K2Mg2SbBi (I-4m2) | optPBE-vdW (remark: doubtful: it includes the strain energy of another functional's geometry) | relative energy E<sub>rel</sub> (reference: P4mm ordering): -0.319 meV/atom
Co2AgCu (Pmma) | hybrid DFT (HSE06) (remark: doubtful: it includes the strain energy of another functional's geometry) | relative energy E<sub>rel</sub> (reference: P4mm ordering): -21.85 meV/atom
orthorhombic LuNb<sub>2</sub>ScSi<sub>2</sub> (Pmma) | DFT (r2SCAN) (remark: doubtful: the cells may differ in a second way, such as a distortion that only some of them made, so their differences needn't come from the stated change) | relative energy E<sub>rel</sub> (reference: P4mm ordering): 1.197 meV/atom
tetragonal AlGaRe<sub>2</sub>Si<sub>2</sub> (I-4m2) | DFT (r2SCAN) | relative energy E<sub>rel</sub> (reference: P4mm ordering): 4.442 meV/atom